{"formula": "Mo₂SSe₂Te", "case": "ultrathin sheet", "xc": "r2SCAN", "remark": "doubtful", "electron affinity [eV]": 3.64}
{"formula": "InAlO₃(100) slab", "sg": "Pnma", "case": "5.2 Å slab", "xc": "TASK", "ionisation energy [eV]": 6.30}
{"formula": "LaYScAlO₆", "sg": "R3", "xc": "PBEsol", "vt (polycrystal) [km/s]": 3.638, "Debye temperature (elastic) [K]": 524.6}
{"formula": "In₂Sn₇(101̄0) slab", "sg": "P3̄1m", "case": "4.9 Å slab", "xc": "HSE06", "remark": "doubtful: the cells may differ in a second way, such as a distortion that only some of them made, so their differences needn't come from the stated change", "work function φ [eV]": 4.14}
{"formula": "Pt5Se8Te2", "sg": "P3m1", "case": "neutral Pt vacancy (site 1 of 5), 45-atom cell, from the pure elements", "xc": "r2SCAN", "remark": "doubtful: it includes the strain energy of another functional's geometry", "defect formation enthalpy ΔHf [eV]": 2.84}
{"formula": "Nb2WMo6", "sg": "C2/m", "case": "(001) surface, 9.8 Å film", "xc": "PBEsol+DMFT", "largest long-lived d-shell local moment in the paramagnetic state [Bohr magnetons]": 0.139, "largest instantaneous d-shell magnetic moment [Bohr magnetons]": 1.804, "m*/m_band": 1.098}
{"formula": "AlBrI2", "sg": "Cm", "xc": "r2SCAN+D3(BJ)", "unit-cell parameter a [Å]": 13.80, "lattice constant b [Å]": 4.068, "unit cell dimension c [Å]": 6.009}
{"formula": "Ge₄Si₉C", "sg": "Cm", "case": "neutral Ge vacancy (next to 1 Ge and 3 Si), simulation box of 28 atoms", "xc": "AM05", "remark": "doubtful: a label or description may not fit the structure that was computed", "DOS near EF (about ±0.4 eV) [states/eV per atom]": 0.206}
{"formula": "MoN (molybdenum mononitride)", "sg": "P3m1", "case": "Br replacing N, 1 out of 18", "xc": "HSE06", "substitution energy [eV]": 6.41}
{"formula": "Co3Ga4", "sg": "C2/m", "xc": "r2SCAN", "unit-cell parameter a [Å]": 6.941, "lattice constant b [Å]": 4.004, "unit cell dimension c [Å]": 6.825, "crystal density [g/cm^3]": 8.480, "average nearest-neighbour interatomic distance [Å]": 2.409, "mean bond length at the Ga site for 11-fold coordination [Å]": 2.609}
{"formula": "SrCuMnGe₂", "sg": "I4̄m2", "xc": "PET-OMat-S (machine-learned potential)", "minimum optical phonon frequency ω_min at the Γ point (imaginary modes negative) [cm^-1]": 83.55}
{"formula": "In₂S₃ (diindium trisulfide)", "sg": "Cmc2₁", "case": "ultrathin sheet, 1 ML", "xc": "r2SCAN+D3(BJ)", "remark": "doubtful", "reciprocal of the direction-averaged inverse hole effective mass [mₑ]": 1.517}
{"formula": "Sr₂TeH₂", "sg": "I4/mmm", "case": "Se replacing Te, 1 out of 9", "xc": "r2SCAN", "unit-cell parameter a [Å]": 4.149, "unit cell dimension c [Å]": 13.01, "mean distance between the dopant and its 8 nearest neighbours [Å]": 3.452, "per-atom volume change ΔV/V0 [%]": -1.108}
{"formula": "Ba₂CdSe₂F₂", "sg": "P4̄m2", "case": "neutral Ba vacancy, simulation box of 28 atoms", "xc": "HSE06", "remark": "doubtful: the moment doesn't fit the electron count, so bands are partly filled on this k-mesh", "computed widest gap in the density of states around EF [eV]": 2.535, "computed energy of the lowest unoccupied state relative to the highest occupied state [eV]": 0.000, "total magnetic moment per cell [Bohr magnetons]": 1, "largest on-site spin moment [Bohr magnetons]": 0.162}
{"formula": "SrTa₄O₁₁", "sg": "P6₃22", "xc": "LDA", "remark": "doubtful: it includes the strain energy of another functional's geometry", "formation energy from the elements [eV/atom]": -3.35}
{"formula": "hexagonal ZrO", "sg": "P-62m", "case": "Re substituting for Zr (3-fold site), 1 in 18", "xc": "r2SCAN+rVV10", "substitution energy [eV]": 6.07}
{"formula": "VHfTaO₆(100) slab", "sg": "P4₂nm", "case": "4.7 Å slab", "xc": "HSE06", "net spin moment [μB/atom]": 0.22}
{"formula": "Cs₃AlGa₂Bi₃H₃", "sg": "R3", "xc": "HLE17", "remark": "doubtful: the gap is so narrow that the bands may be inverted", "reciprocal of the direction-averaged inverse hole effective mass [mₑ]": 0.057}
{"formula": "Nb₅Cu(110) slab", "sg": "P4/mmm", "case": "9.3 Å slab", "xc": "PBEsol", "work function φ [eV]": 4.53}
{"formula": "CaMgTe₂O₈", "sg": "P3̄m1", "xc": "r2SCAN", "computed electronic band gap [eV]": 2.82}
{"formula": "AgSbO₂", "sg": "P2₁/m", "xc": "r2SCAN", "reciprocal of the direction-averaged inverse hole effective mass [mₑ]": 0.873, "arithmetic mean of the Voigt and Reuss shear moduli [GPa]": 19.43, "VRH Young's modulus [GPa]": 49.18, "highest Γ-point phonon frequency of the simulation cell [cm^-1]": 694.9, "Poisson's ratio (Hill)": 0.266, "vL (polycrystal) [km/s]": 3.122}
{"formula": "WSi₂C₃(010) slab", "sg": "Imm2", "case": "19.1 Å slab", "xc": "PBEsol", "DOS near EF (about ±0.2 eV) [states/eV per atom]": 0.351}
{"formula": "TaPd₅Al₄(110) slab", "sg": "P4/mmm", "case": "8.4 Å slab", "xc": "HSE06", "work function φ [eV]": 4.70}
{"formula": "Fe₃Ga₂", "sg": "R3̄m", "xc": "HSE06", "remark": "doubtful: the cells may be in different spin or electronic states, so their differences needn't come from the stated change", "net spin moment [μB/atom]": 1.60}
{"formula": "ordered Hf₀.₅Ti₀.₅Ni₄", "sg": "P4/m", "xc": "r2SCAN+rVV10", "computed electronic band gap [eV]": 0.00}
{"formula": "CaCu₉Cd₂(100) slab", "sg": "P4/mbm", "case": "8.3 Å slab", "xc": "HSE06", "work function φ [eV]": 4.25}
{"formula": "ordered Rb₀.₅K₂.₅As", "sg": "P3m1", "xc": "DD-r2SCANH", "computed widest gap in the density of states around EF [eV]": 1.011, "computed energy of the lowest unoccupied state relative to the highest occupied state [eV]": 1.011}
{"formula": "TiAl2", "sg": "Cmmm", "case": "Pt substituting for Al (site 1 of 3), 1 in 24", "xc": "PET-OMAD-S (machine-learned potential)", "substitution energy [eV]": -1.27}
{"formula": "SnS", "sg": "Amm2", "case": "Al substituting for Sn (4-fold site), 4.17% Al", "xc": "optB88-vdW", "DOS near EF (about ±0.4 eV) [states/eV per atom]": 0.123}
{"formula": "HfNb₃O₆", "sg": "R3̄", "case": "Se replacing O (3-fold site), 1 out of 24", "xc": "PBEsol", "remark": "doubtful: two programs disagree under PBEsol", "substitution energy [eV]": 4.66}
{"formula": "BiFeAl₂O₆", "sg": "R3", "case": "neutral O vacancy (4-fold site), 40-site supercell, all Δμ = 0 relative to the elemental phases", "xc": "r2SCAN+rVV10", "remark": "not the ground state", "defect formation enthalpy ΔHf [eV]": 3.88}
{"formula": "Ta₂WMoSe₈", "sg": "P6̄m2", "case": "neutral Ta vacancy, simulation box of 36 atoms", "xc": "rVV10", "DOS near EF (about ±0.4 eV) [states/eV per atom]": 0.393}